In the lab, undoped MgSiO3 (enstatite, Pbca) shows a band gap of 8.8 eV (300 K, normal-incidence specular reflectance).
Task: estimate the DFT (LDA) result for Ga_Mg in orthorhombic MgSiO3 perovskite (1 in 8).
Answer: calculated widest gap in the density of states around EF 3.783 eV and calculated electronic gap between occupied and empty levels 0.062 eV

Q: What does HISS give for P_O in cubic SrLa2O4 (strontium lanthanum oxide) in Fd-3m (1 in 16) (remark: doubtful)?
A: The calculated widest gap in the density of states around EF is 1.749 eV.

Q: What does DFT-HSE06 give for rhombohedral CaIn2PbBr6 (calcium indium lead bromide) in R3?
A: The calculated widest gap in the density of states around EF is 3.790 eV and the calculated electronic gap between occupied and empty levels is 3.790 eV.

Q: What does ωB97X give for Bi_Sb in cubic RbKNaSb (rubidium potassium sodium antimonide) in F-43m (1 in 8)?
A: The calculated widest gap in the density of states around EF is 5.365 eV and the calculated electronic gap between occupied and empty levels is 5.365 eV.